We ran HSE06 on a neutral F vacancy defect in BiCu$_{2}$AgF$_{8}$ in No. 97 (24-atom cell, chemical potentials of the pure elements) (remark: doubtful: it includes the strain energy of another functional's geometry) and found that its formation energy is 3.75 eV.
When Ti$_{4}$N$_{3}$ in No. 139 is calculated with PBEsol, the V/N is 10.5 Å³/atom.
When SnCsSb in No. 12 is calculated with PET-MAD-S 1.6 (machine-learned potential), the bulk modulus B$_{0}$ is 14 GPa.
We ran EAM (force field) on B11 AgTi(101) in No. 129 (film thickness 10.8 Å) and found that its surface energy σ is 1.26 J m⁻².